## LaNpO₄(OH)₂ (No. 2)
r2SCAN meta-GGA results
mean net atomic charge of La from Bader analysis: 2.30 e
mean net atomic charge of Np from Bader analysis: 2.97 e
mean net atomic charge of O from Bader analysis: -1.08 e
mean net atomic charge of H from Bader analysis: 0.60 e